Calculated properties

Formula, Space group, Case, Functional, Result
Sr2YScAg4Zn4, C2/m, +2.25% shear strain between [001] and [010], r²SCAN, electronic density of states near the Fermi level (within about 0.4 eV) 0.708 states/eV per atom; strain energy Es 0.669 meV per atom; τ 0.410 GPa
Fe3Mn, #123, -, r²SCAN, electronic density of states near the Fermi level (within about 0.4 eV) 0.596 states/eV per atom; near-EF spin polarization 11.07 %; maximum local spin moment 2.754 Bohr magnetons